{"compound": "antiperovskite tetracobalt nitride", "system": "+2% strain along the [111] axis, no transverse cell relaxation", "method": "PBEsol+DMFT", "largest screened d-shell local moment in the paramagnetic phase [μ_B]": 1.747, "max. instantaneous d moment [μ_B]": 1.928}